Calculated properties

NiS3O9 in Cc by r2SCAN+U and HSE06 -> longitudinal piezoelectric e constant maximised over direction 0.18 C/m2, maximum longitudinal piezoelectric strain coefficient 6.1 pC/N, largest shear piezoelectric strain coefficient 11.4 pC/N, maximum longitudinal piezoelectric voltage coefficient 127 mV m/N, square of the maximum thickness-mode electromechanical coupling factor 1.6 %, largest squared electromechanical coupling factor for thickness-shear vibration 2.6 %
AgGaTeS in Cc by r2SCAN+rVV10 and r2SCAN -> longitudinal piezoelectric e constant maximised over direction 0.20 C/m2, maximum longitudinal piezoelectric strain coefficient 4.3 pC/N, largest shear piezoelectric strain coefficient 11.5 pC/N, absolute value of the hydrostatic piezoelectric modulus d_h 0.7 pC/N, maximum longitudinal piezoelectric voltage coefficient 43.6 mV m/N, square of the maximum thickness-mode electromechanical coupling factor 0.4 %
Ag2Nb4O11 in Cc by r²SCAN -> longitudinal piezoelectric e constant maximised over direction 6.98 C/m2, absolute value of the hydrostatic piezoelectric modulus d_h 12.0 pC/N, maximum longitudinal piezoelectric voltage coefficient 48.4 mV m/N, square of the maximum thickness-mode electromechanical coupling factor 11.1 %, largest squared electromechanical coupling factor for thickness-shear vibration 44.2 %
In2Se3 in Cc by r2SCAN+rVV10 and r2SCAN -> longitudinal piezoelectric e constant maximised over direction 0.31 C/m2, maximum longitudinal piezoelectric strain coefficient 7.1 pC/N, largest shear piezoelectric strain coefficient 12.6 pC/N, absolute value of the hydrostatic piezoelectric modulus d_h 0.7 pC/N, maximum longitudinal piezoelectric voltage coefficient 79.6 mV m/N, square of the maximum thickness-mode electromechanical coupling factor 1.9 %